Si₃₀C₁₀O₅₅H₃₀ model of organosilicate glass (SiCOH) with a methyl-to-silicon ratio of 1:3, reaction Si-CH3 + HF → Si-F + CH4 of one molecule with one Si-CH3 bond, attack on Si bonded to 3 O and 1 C, cleaving one 1.84 Å bond to C that carries 3 H and 1 Si, at 110°, 111° and 112° to that bond, site chosen for low TS energy
functional: rev-vdW-DF2 on r2SCAN+rVV10 geometries
remark: barely checked against measurements; the glass is a bond-switching model; probably about 0.2 eV too low, to judge by coupled cluster on molecules
E(TS) − E(free molecule) − E(empty glass): 1.27 eV
E_TS − E(lowest state of the molecule beside the bond): 1.64 eV

the gas-phase dissociation GaCl(NMe2)2 → GaCl(NMe2) + NMe2
functional: ωB97M-V//ωB97X-D3(BJ)
remark: not checked against measurements
energy required to break the bond at T = 0 K: 3.10 eV

clean TiN (100) facet, reaction Hf(NMe2)4 → C8H23HfN4* + H* (by C-H scission, on the surface's metal atoms; Hf(NMe2)4 = tetrakis(dimethylamido)hafnium) at a full inhibitor layer of pyridine (bound by pyridine → C5H4N* + ½ H2; 4.5 per nm²), less one molecule per cell,, at a gas pressure of 10 Pa, in a 1.78 nm² simulation cell
functional: transition-state theory on rev-vdW-DF2//r2SCAN+rVV10
remark: not checked against measurements; a higher saddle may lie on the way; with estimated vibrations
log10 of the rate constant of the reverse reaction in s⁻¹ at 250 °C: 12.1
log10 of the fraction of impinging molecules that react at 250 °C: -29.6

SiH₂Cl/C54-TiSi₂(111) (Si termination, Br precoverage 8.8 nm⁻²), 1.36 nm² of surface per periodic cell
functional: rev-vdW-DF2
remark: this method missed its lab check on clean surfaces; the surface itself rearranges; the layer has a lower arrangement that the search missed; the search may have missed a lower arrangement of the layer; may include a further rebuilding of the surface; the layer is metastable
formation energy relative to SiH₄(g), HCl(g) and H₂(g): -0.59 eV
change in adsorption energy relative to the clean surface (positive = weaker binding): 0.76 eV

β-silicon nitride, Zn-for-Si substitution (Zn(Si)), energetically preferred configuration in each charge state
functional: DD-r2SCAN
remark: the supercell may bias an open shell's anisotropy; not checked against measurements
slope of the defect formation energy versus biaxial strain in the (001) plane (tensile positive) for charge state 0: -254 meV/%
minimum ∂E_form/∂ε over orientations, uniaxial tension along [100] with lateral relaxation, charge state 0: -144 meV/%
strain derivative of the defect formation energy for uniaxial stress along [100] (tensile strain positive), charge state 0, maximum over defect orientations: -10 meV/%

breaking of the silicon–silicon bond in SiH(GeH₃)₂-SiH₃ (a molecular model of SiGe) by the F⁻ ion in water, with 3 extra explicit water molecules and 1 M etchant, via an associative route
functional: ωB97M-V/C-PCM//B3LYP-D4
remark: this method missed its lab check
complexation free energy at 25 °C (reactant complex minus separated reactants): 50.9 kJ/mol
G(first intermediate, adduct) − G(separated reactants) at 25 °C: 41.7 kJ/mol
Gibbs energy of the 2nd intermediate with respect to the infinitely separated reactants at 25 °C (bond ruptured, new group attached to the centre): 91.6 kJ/mol
Gibbs free energy of TS3 (Si–O bond formation with H transfer) relative to the separated reactants at 25 °C: 104.9 kJ/mol
ΔG_PC relative to isolated reactants (T = 25 °C): -29.6 kJ/mol

monoclinic HfO2 (P21/c), Mg on Hf's site next to N on O's site, charge +2, spin 1/2, on the O site with 3 Hf at a mean 2.08 Å, about C1 symmetry, nucleus: Hf with 7 O at 2.07 to 2.26 Å, 3.31 Å from the atom with the most spin
functional: r2SCAN on HSE06 geometries
spin density integrated over the atom's Voronoi cell: 0.010 electrons

amorphous In-Ga-O with In:Ga = 1:1, In atom (neighbours O at 2.07, 2.10, 2.13, 2.19, 2.20 and 2.30 Å; nearest metal In at 3.17 Å; 2.67 Å from the defect) at interstitial H (charge 0; as H on metal; nearest metals Ga at 1.9 Å, Ga at 2.5 Å, In at 2.7 Å, Ga at 2.7 Å and In at 2.7 Å)
functional: r2SCAN
remark: a learned potential made the glass; this method's Ga and In couplings were 30 to 70% too small in two measured radicals; the isotropic part lacks core polarization; this form is never the stable one in HSE06
isotropic hyperfine constant A_iso of ¹¹⁵In: -56.1 MHz
A_min(¹¹⁵In) (hyperfine principal value of smallest magnitude): -55.6 MHz
second-strongest principal hyperfine coupling to the indium-115 nucleus: -56.0 MHz
A_max(¹¹⁵In) (hyperfine principal value of largest magnitude): -56.7 MHz

O-covered Ru(0001) at a coverage of 5.3 O atoms/nm², starting from the clean surface, simulation cell with a 0.76 nm² cross-section parallel to the surface
functional: r2SCAN+rVV10
mean Bader charge (added O bonded to 3 Ru, in an hcp hollow): -0.89 e
mean O-Ru bond length (added O bonded to 3 Ru, in an hcp hollow): 1.995 Å

monoclinic Hf₀.₅Zr₀.₅O₂, space group P21/c, doped with yttrium (6.25% of cation sites) and containing 1.56% compensating oxygen vacancies, coherent with the (001) plane of the polar phase at -3% biaxial strain, in its own most stable orientation, one SQS supercell (Hf₁₅Zr₁₅Y₂O₆₃)
functional: r2SCAN
remark: not checked against measurements
energy relative to the polar orthorhombic Pca2_1 film: -28.5 meV per formula unit

cleavage of the Ge-H bond in Ge(GeH₃)₂F-H (Ge cluster model) by aqueous HF₂⁻, with 3 extra explicit water molecules and 1 M etchant, via an associative route
functional: ωB97M-V/SMD//B3LYP-D4
remark: this method missed its lab check; the change with temperature is unreliable; ωB97M-V's barriers for Ge and SiGe are far above those from measured etch rates
Gibbs energy of activation at 80 °C taken as the largest increase from the reactants or any preceding minimum: 128.4 kJ/mol
log10(k_Eyring/s⁻¹) per bond at 80 °C with 1 mol/L etchant: -6.1

added oxygen atom in amorphous Ta₅₀Si₂₀N₃₀, saddle point that sets the percolation threshold energy in one cell, nearby Ta at 2.02, 2.17 and 2.27 Å, not ZPE-corrected
functional: r2SCAN
remark: not checked against measurements; the glass itself settled at a site, which makes this unsure; for H in metallic glasses such barriers are mostly above the measured ones; a learned potential made the glass
diffusion barrier: 1.83 eV

F-for-O substitution in amorphous In-Zn oxide with 1 In to every 1 Zn, charge +1, as a fluoride ion, with F bonded to In at 2.15 Å, In at 2.19 Å, In at 2.50 Å, In at 2.54 Å
functional: r2SCAN
remark: a learned potential made the glass
highest harmonic vibrational frequency of the defect atoms (host fixed): 431 cm^-1
Bader effective charge of that F: -0.81 e

the gas-phase dissociation WMe3 → WMe2 + CH3
functional: ωB97M-V//ωB97X-D3(BJ)
remark: not checked against measurements
energy required to break the bond at T = 0 K: 3.02 eV

a-In₂O₃, In atom (with a share of the trapped electrons; neighbours O at 2.10, 2.17, 2.25, 2.28 and 2.37 Å; nearest metal In at 2.94 Å; 5.31 Å from the defect) at interstitial H (charge -1; as a hydroxyl; nearest metals In at 2.5 Å, In at 2.5 Å, In at 2.6 Å, In at 2.8 Å and In at 2.8 Å)
functional: LAK on r2SCAN geometries
remark: such values missed their lab check, which had only other elements; a learned potential made the glass; it may ionize in a larger cell; metals trap two of the electrons, and in HSE06 such forms are almost never as stable as charge +1; includes a lasting rearrangement of the glass
¹¹⁵In NQCC (C_Q): 223 MHz
quadrupole asymmetry parameter η: 0.66

the reaction SiH3CH3* → SiH2CH3* + H* on Ru/Si-terminated CsCl-type RuSi(110)
functional: harmonic transition-state theory on optB88-vdW//rev-vdW-DF2
remark: the same calculation in rev-vdW-DF2 missed its lab check on barriers; it probably has a faster way to split
log10(k_f/s⁻¹) at 200 °C: 10.0
log10(k_f/s⁻¹) at 300 °C: 10.6
log10(k_f/s⁻¹) at 400 °C: 11.1
300 °C reverse rate constant per site at unit coverages, log10(k/s⁻¹): 10.1
log₁₀ of the surface reaction probability per collision from the gas phase at 300 °C: 0.0

180° wall with an (010) wall plane in the polar o-phase (Pca2_1) of ZrO₂, unflipped tetragonal pattern, in-register polar layers, under 0% (a) and +3% (b) strain orthogonal to the polar axis
functional: PBEsol
remark: not checked against measurements
domain wall energy: 253.4 mJ/m²
barrier for rigid one-step wall motion, O staying in its cation tetrahedron: 21.8 mJ/m²
change of P across the DW, with O remaining inside its cation tetrahedron: 99.2 μC/cm²

N₂ interstitial in amorphous Ga-Zn oxide with a cation ratio of Ga:Zn = 1:2, void-adjacent site where it sits as molecular N₂ in charge state 0, neither N bonded to a metal, E_F at the CBM, relative to N₂ gas
functional: r2SCAN
remark: a learned potential made the glass; not checked against measurements; without dispersion; one site in one model
formation energy at charge 0: -0.01 eV

amorphous SiO₂ slab bearing 4.1 OH per square nanometer of surface, band of the skeletal bend at CH bonded to two C (mixed with the C-C stretch of CH bonded to two C; skeletal bend at C bonded to two C and Si; the highest in wavenumber of 3 such; one mode per cell) at the reacting site after the step O-H* + SiPh(OMe)3 → O-SiPh(OMe)2* + MeOH, cell covering 1.5 square nanometres
functional: rev-vdW-DF2
remark: not checked against measurements; one small patch, and a learned potential made the glass; the product may have lower forms
infrared intensity I_⊥ (per cell, field perpendicular to the surface plane): 14 km/mol

gas-phase reaction e + GeHCl₂ → GeCl₂ + H⁺ + 2e
functional: CCSD(T)//ωB97X-D3(BJ)
remark: not checked against measurements
thermochemical reaction threshold ΔE(0 K): 14.89 eV

Mn + Ga system (two neutral atoms in free space), lowest-energy electronic solution found
functional: scalar-relativistic r2SCAN
HOMO energy at 1.2 Å: -3.72 eV
HOMO energy at 1.3 Å: -4.07 eV
HOMO energy at 1.4 Å: -4.18 eV
HOMO energy at 1.5 Å: -4.31 eV
HOMO energy at 1.6 Å: -4.45 eV
HOMO energy at 1.8 Å: -4.40 eV

polar orthorhombic (Pca21) ZrO2 with Sc on 6.25% of the cation sites and Mo on 3.12% of the cation sites, stress-free, one quasi-random Zr29Sc2MoO64 cell
functional: r2SCAN+rVV10
density: 5.928 g/cm^3
effective infrared-active mode frequency: 300 cm^-1

gaseous AlCl(NCO)⁺, singlet, cation of: chloro(isocyanato)aluminium
functional: ωB97X-D3(BJ)
r(Al-Cl): 1.994 Å
r(Al-N): 1.670 Å
Cl–Al–N angle: 180 °

Cu2O(100) with 5.6 bridging OH per nm² (a model of copper's native oxide), reaction MoOF4 → MoOF3* + F*, 1.43 nm² cell
functional: rev-vdW-DF2//r2SCAN+rVV10
remark: r2SCAN+rVV10 missed its lab check on barriers; a lower path may exist
saddle-point energy relative to the isolated reactants: -0.19 eV

gaseous MoCp(OH)2⁺, singlet, cation of: (cyclopentadienyl)dihydroxomolybdenum
functional: ωB97X-D3(BJ)
remark: a ground state's spin is unsure
length of the shortest bond between central Mo and ligand C: 2.256 Å
maximum Mo–C distance (central atom to ligand): 2.334 Å
Mo–O distance (center to ligand): 1.806 Å
smallest angle subtended at Mo by a Cp centroid and O: 117 °
widest Cp-Mo-O bond angle: 121 °
θ_O-Mo-O: 122 °

originally adsorbate-free Ge(100) with buckled dimer rows in p(2×2) order, with 1.6 O nm⁻² added by adsorption, reaction H2O(g) → O(surface) + H2(g), simulation cell with a 1.28 nm² cross-section parallel to the surface
functional: RPBE//r2SCAN+rVV10
remark: r2SCAN+rVV10 missed its lab check on metals; a rebuilt layer, which a real surface needn't reach
mean differential reaction energy over the range from zero to this coverage: 0.35 eV

gaseous HfH, name: hafnium monohydride
functional: ωB97M-V without VV10//ωB97X-D3(BJ)
remark: not checked against measurements
rotationally averaged electronic polarisability in the static limit: 13.2 Å³

reaction ScFCl₂(g) + e⁻ → ScFCl⁻(g) + Cl(g)
functional: PBE0-D3(BJ)//ωB97X-D3(BJ)
remark: not checked against measurements
thermochemical reaction threshold ΔE(0 K): 3.96 eV

C₂H₄* on the Si-terminated hexagonal MoSi₂(10-11) surface
functional: RPBE//rev-vdW-DF2
remark: the same calculation in rev-vdW-DF2 missed its lab check
adsorption energy (negative values indicate binding): -0.89 eV
ΔE_form (ref. CH₄(g) and H₂(g)): 1.53 eV

O2 adsorbed on bare α-MoO3(010), coverage 0.77 per nm², intact
functional: r2SCAN+rVV10
surface preparation energy (distortion to the adsorption geometry): 0.01 eV
molecular deformation energy on adsorption: 0.00 eV
interaction energy between the distorted adsorbate and distorted surface: -0.15 eV
E_c^nl contribution to E_ads: -0.10 eV
ΔE_ZPE on adsorption: 0.02 eV
highest normal-mode wavenumber of the adsorbate in the harmonic approximation: 1626 cm^-1

InGaZnO₄ in a low-density amorphous state at 5.53 g/cm³, Ga atom (bonded to 4 O; 3.32 Å from the defect) at an O vacancy (charge +2; the missing O was bonded to 1 In, 1 Ga and 1 Zn; nearest metals Ga at 2.0 Å, Zn at 2.1 Å, In at 2.3 Å, Ga at 2.6 Å and Ga at 3.3 Å)
functional: LAK on r2SCAN geometries
remark: such values missed their lab check; a learned potential made the glass; includes a lasting rearrangement of the glass
C_Q (e²qQ/h) of ⁷¹Ga: 26.3 MHz

gas-phase dissociation InH2(SMe)⁺ → InH(SMe)⁺ + H
functional: ωB97M-V//ωB97X-D3(BJ)
remark: not checked against measurements
0 K dissociation energy: 1.23 eV